{"formula": "BaSrLa₂Sc₂HfRu₂As₂O₈", "sg": "I4mm, #107", "xc": "DFT-r2SCAN", "density [g/cm3]": 7.07, "ΔE vs. competing phases [meV/atom]": 43, "cohesion energy [eV per atom]": 6.43, "density of states at the Fermi energy [per eV per atom]": 0.23}
{"formula": "La₂GaSbO₇", "sg": "Imma, #74", "xc": "DFT-r2SCAN", "density [g/cm3]": 6.59, "ΔE vs. competing phases [meV/atom]": 22, "cohesion energy [eV per atom]": 5.75}